{"compound": "rock-salt YBi", "space_group": "Fm-3m", "system": "(001) surface, 9.4 Å film", "method": "PET-OMat-S (machine-learned potential)", "surface energy [J/m2]": 0.48}